DFT results

We ran r2SCAN+rVV10 on a substitutional arsenic impurity at the phosphorus site (As_P) (3-fold site) in BaP₃ (C2/m, No. 12) (1 in 24) and found that its substitution energy is 0.28 eV.

We ran r2SCAN meta-GGA on a substitutional sulfur impurity at the selenium site (S_Se) (site 1 of 2) in CuPd₃Se₆ (R3, No. 146) (1 in 24) and found that its substitution energy is 0.05 eV.